DFT results

- pristine Mo(110) compared to a-SiO₂ with a surface OH density of 4.1 per nm², initial uptake of tricarbonyl(trimethylenemethane)ruthenium after the inhibitor pyridine (100 Pa; a full layer wherever it stays), 10 Pa precursor partial pressure: transition-state theory on rev-vdW-DF2//r²SCAN+rVV10 (no better than guessing on published processes) (remark: this method missed its lab check on sticking probabilities; first steps on ideal surfaces, not a film's selectivity; one patch of a glass that a learned potential made; the limits are for a further step that takes 1 s or no time; the reference surface relaxed to a lower form; the slab has a lower form; this approach missed its lab check on selectivity; uptake on Mo(110) may be too high) lower limit of log10 of the uptake rate on Mo(110) over that on SiO2 (250 °C) -17.1, lower limit of log10 of the uptake rate on Mo(110) over that on SiO2 (350 °C) -14.5, upper limit of log10 of the uptake rate on Mo(110) over that on SiO2 (250 °C) -14.7, upper limit of log10 of the uptake rate on Mo(110) over that on SiO2 (350 °C) -10.5